First-principles data

We ran ωB97M-V/SMD//B3LYP-D4 on the second transition state in the aqueous cleavage of the Si-C bond of Si(OH)3-CH2SiH3 (a cluster model of SiC or SiCO) by HF2⁻ (no further explicit waters, etchant at 1 mol/L, associative path; at this point: Si-C breaks and H transfer) and found that its Wiberg bond index of the Si–C bond to the leaving group is 0.18, its central Si atomic charge (IAO) is 1.95 e and its net atomic charge of the leaving C from IAO population analysis is -1.22 e.
We ran rev-vdW-DF2 on r2SCAN+rVV10 geometries on single Cs adatom on a free-standing h-BN monolayer containing a divacancy (remark: not checked against measurements) and found that its Eb for penetration through the sheet, from the landing site is 5.60 eV.
We ran RPBE on Ir on Co's site in hcp Co [P63/mmc] (remark: this method missed its lab check) and found that its trace of the relaxation volume tensor is 4.8 Å³, its biaxial strain coefficient of the formation energy, (001) plane, tensile strain positive is -95 meV/% and its strain derivative of the defect formation energy under uniaxial tension along [100] is -27 meV/%.
We ran HSE06 on r2SCAN+rVV10 geometries on a free-standing (110) slab of tetragonal (P42/nmc) HfO2 with 2 cation layers (indexed on a 3.6 × 3.6 × 5.2 Å cell, with 2 H2O taken up on each face per 26 Å² cell) (remark: not checked against measurements; sensitive to the arrangement of H; the k-mesh can miss a band edge) and found that its ionisation energy (mean of both faces) is 6.28 eV, its mean electron affinity of the two faces is 0.74 eV and its calculated bandgap energy (counting any surface states) is 5.53 eV.
We ran r2SCAN with half a core hole on an O atom (neighbours Ga at 1.87 Å (which has 4 O), Zn at 1.98 Å (4 O), In at 2.14 Å (5 O), Zn at 2.31 Å (4 O)) in amorphous oxide with a metal composition of In:Ga:Zn = 5:1:3 (defect-free, quenched sample 4, 1 eV broadening, energy scale calibrated to ZnO's measured peak) (remark: such values missed their lab check; a learned potential made the glass) and found that its O K-edge XANES onset energy at σ = 0.25 Mb is 532.15 eV, its E_centroid (O K-edge XAS, 528–548 eV) is 538.67 eV, its E_peak (O K-edge XAS, peak 1 of 2) is 535.3 eV and its O K-edge XAS peak position (peak 2 of 2) is 543.0 eV.
We ran r2SCAN on carbon on nitrogen's site in a stack of monoclinic ZrO2(010) sandwiched between TiN(001) electrodes with 5.5 more oxygen atoms per nm² (in the electrode's outer plane at interface 1, at a site bonded to 5 Ti, 9.2×10¹³ per cm²) (remark: one site in one model; only its sign was checked against measurements) and found that its change in electron barrier height, ΔΦB,n (positive = higher EWF) is 0.06 eV.
We ran r2SCAN ΔSCF on r2SCAN+rVV10 geometries on a surface O atom (bonded to H and 3 Ti; donating an H bond to N; level with the adsorbate-free surface's top heavy atom) beside reacted N2O (split into N2 (with no bond to the surface) and O (on Ti)) on TiN(111) slab capped by a complete O plane in place of the next N plane, with one O–H bond per three capping O atoms (coverage 1.08 per nm²) (remark: its lab check passed, but had no case like this; an idealized termination; other products may be lower) and found that its O 1s core-level binding energy relative to EF (calibrated against one experimental peak) is 532.49 eV.
When the reaction Ru(CH2CHCH2)2(cod)* + O* → Ru(CH2CHCH2)(CH2CHCH)(cod)* + OH* on Ru(0001) (cod: 1,5-cyclooctadiene) is calculated with RPBE//rev-vdW-DF2 (remark: this method puts whole depositions too far uphill), the reaction energy with each species adsorbed separately is -0.60 eV.